Task: estimate the r2SCAN+rVV10 result for AlN (10-10) [P63mc] on an Al2O3 (01-12) [R-3c] substrate.
Answer: work of interfacial separation 1.53 J/m^2, shortest distance across the interface 1.84 Å and interfacial dipole energy 0.0891 eV

Q: What does r2SCAN+rVV10 give for Pnma YF3(101) on P41212 TeO2(110)?
A: The work of interfacial separation is 0.503 J/m^2, the shortest distance across the interface is 2.27 Å and the interfacial dipole energy is 0.642 eV.

Q: What does r2SCAN+rVV10 give for Pd (111) [Fm-3m] on a Ca2Ga2O5 (010) [Ima2] substrate (remark: this method failed a lab check: work of separation)?
A: The work of interfacial separation is 1.48 J/m^2.

Task: estimate the r2SCAN+rVV10 result for P-3m1 SrMg2N2(10-11) on Pna21 ZnSiN2(010).
Answer: work of interfacial separation 1.93 J/m^2, shortest distance across the interface 1.71 Å and interfacial dipole energy -2.23 eV

Task: estimate the r2SCAN+rVV10 result for SiC (110) [F-43m] on a BAs (110) [F-43m] substrate.
Answer: work of interfacial separation 2.41 J/m^2, shortest distance across the interface 1.55 Å and interfacial dipole energy 0.0119 eV

Task: estimate the r2SCAN+rVV10 result for BaMg2Bi2 (0001) [P-3m1] on a NbFeSb (100) [F-43m] substrate, lattice match 2.
Answer: work of interfacial separation 1.60 J/m^2, shortest distance across the interface 2.58 Å and interfacial dipole energy -0.262 eV

Q: What does r2SCAN+rVV10 give for P63mc ZnS(10-10) [4H polytype] on I4/mcm SrS2(100)?
A: The work of interfacial separation is 0.718 J/m^2, the shortest distance across the interface is 2.29 Å and the interfacial dipole energy is 0.534 eV.

Task: estimate the r2SCAN+rVV10 result for Fm-3m Ir(110) on Pm-3m TiTc(110).
Answer: work of interfacial separation 5.63 J/m^2, shortest distance across the interface 2.48 Å and contact potential 0.539 eV

Task: estimate the r2SCAN+rVV10 result for Fm-3m Cu(110) on I-42d ZnSnSb2(110) (remark: this method failed a lab check: work of separation).
Answer: work of interfacial separation 2.16 J/m^2

Q: What does r2SCAN+rVV10 give for CoSn2 (101) [I4/mcm] on a SiC (110) [F-43m] substrate (remark: this method failed a lab check: work of separation)?
A: The work of interfacial separation is 2.71 J/m^2.

Q: What does r2SCAN+rVV10 give for Fm-3m Pd(100) on Fm-3m Cu(100)?
A: The work of interfacial separation is 3.72 J/m^2, the shortest distance across the interface is 2.45 Å and the contact potential is 0.508 eV.

Q: What does r2SCAN+rVV10 give for NbSb2 (20-1) [C2/m] on a CuSe2 (010) [Pnnm] substrate?
A: The work of interfacial separation is 0.910 J/m^2, the shortest distance across the interface is 2.63 Å and the contact potential is -0.426 eV.

Q: What does r2SCAN+rVV10 give for RbHoO2 (10-14) [R-3m] on a MoSe2 (0001) [P63/mmc] substrate, lattice match 2?
A: The work of interfacial separation is 0.365 J/m^2, the shortest distance across the interface is 3.34 Å and the interfacial dipole energy is -0.785 eV.

Task: estimate the r2SCAN+rVV10 result for Na2S5 (110) [Pnma] on an InP (110) [F-43m] substrate.
Answer: work of interfacial separation 0.611 J/m^2, shortest distance across the interface 2.14 Å and interfacial dipole energy -0.937 eV

Q: What does r2SCAN+rVV10 give for Im-3m K(110) on I-42d CuGaTe2(110) (remark: this method failed a lab check: work of separation)?
A: The work of interfacial separation is 1.05 J/m^2.

Q: What does r2SCAN+rVV10 give for HfS3 (001) [P21/m] on a TaON (100) [P21/c] substrate?
A: The work of interfacial separation is 0.301 J/m^2, the shortest distance across the interface is 2.97 Å and the interfacial dipole energy is -0.408 eV.